Formula  Symmetry  Case  Method  Electronic DOS in a window of about ±0.2 eV centered on the Fermi energy [states/eV per atom]  Degree of spin polarisation around EF [%]  Maximum local spin moment [Bohr magnetons]
RuCoPbO6  P312  at 2 GPa  PBEsol  0.419  37.82  0.543